DFT results

ωB97M-V/SMD//B3LYP-D4 gives the aqueous cleavage of the Si-O bond of Si(CH2CH2CF3)(OH)2-OSiH3 (a cluster model of a low-k film or a silane's monolayer) by F⁻ (3 additional explicit H₂O, etchant at 1 mol L⁻¹, associative reaction path) (remark: this method missed its lab check; the change with temperature is unreliable) a Gibbs energy barrier at 80 °C (largest rise from the reactants or any minimum reached first) of 77.1 kJ/mol and a log10 of the Eyring rate per bond in s⁻¹ (80 °C, 1 mol/L of etchant) of 1.5. ωB97M-V/SMD//B3LYP-D4 predicts that the aqueous cleavage of the Si-Si bond of Si(SiH3)(OH)2-SiH3 (a cluster model of silicon) by water (3 further explicit waters, in pure water, direct path with no adduct) (remark: this method missed its lab check; the change with temperature is unreliable) has a Gibbs energy barrier at 80 °C (largest rise from the reactants or any minimum reached first) of 96.4 kJ/mol, a log10 of the Eyring rate per bond in s⁻¹ (80 °C, in pure water) of -1.4, a Gibbs energy barrier at 160 °C (largest rise from the reactants or any minimum reached first) of 110.5 kJ/mol and a log10 of the Eyring rate per bond in s⁻¹ (160 °C, in pure water) of -0.4.